Formula	Space group	Case	Functional	Remark	C_Q(¹²¹Sb) [MHz]	EFG asymmetry parameter η	Site spin magnetisation (Voronoi-cell integration) [electrons]	s-projected spin magnetization within the atom's PAW sphere [electrons]	PAW-sphere p spin population of the atom [electrons]	N_d↑ − N_d↓ in the atom's PAW sphere [electrons]
HfSiO4	I41/amd	Sb on Hf's site, charge -2, spin 1/2, about D2d symmetry, nucleus: Sb with 4 O at 2.25 Å, part of the defect and with the most spin	HSE06	this charge is never the stable one	1071	0.00	0.476	-0.004	0.414	0.004